r²SCAN+rVV10 run on silver magnesium indium telluride AgMg2InTe4 [I-42m] finished: ρ = 4.86 g/cc, decomposition energy (negative if stable) = 9 meV/atom, cohesive energy = 3.10 eV/atom
DFT (r2SCAN) run on Gd-Rh compound GdRh3 [Pm-3m] (remark: the magnetic order is undecided) finished: site magnetic moment (max.) = 7.00 μB, saturation magnetization = 1.24 T, Fermi-level spin polarization magnitude = 13 %, energy of the lowest non-ferromagnetic order relative to the ferromagnetic state = 4 meV per magnetic atom